We ran r2SCAN on orthorhombic BaPbO₃ and found that its net moment is 0.00 μB per atom.